Computed values

amorphous In-Ga-Zn-O (In:Ga:Zn = 1:1:2), O atom (bonded to 1 In, 1 Ga and 1 Zn; 2.97 Å from the defect) at an O vacancy holding one H (charge +1; as H on metal; the missing O was bonded to 1 In, 1 Ga and 2 Zn; nearest metals Zn at 2.0 Å, Zn at 2.0 Å, In at 2.2 Å, Ga at 2.5 Å and Zn at 3.4 Å) by LAK on r2SCAN geometries (remark: such values missed their lab check; a learned potential made the glass) -> C_Q(¹⁷O) 5.48 MHz